Computed values

According to DFT (r2SCAN), B5Mn4Mo in Cmcm, orthorhombic has a largest atomic moment of 2.45 μB, a magnetisation of 1.24 T, a size of the spin polarisation at Fermi level of 17 % and a lead of parallel spins over the best other order of 30 meV per magnetic atom.
At the r2SCAN+U+rVV10 level, Br4MnOTc in P2/m, monoclinic (remark: the magnetic order is undecided) shows a largest atomic moment of 4.56 μB, a magnetisation of 0.28 T, a size of the spin polarisation at Fermi level of 24 % and a lead of parallel spins over the best other order of -1 meV per magnetic atom.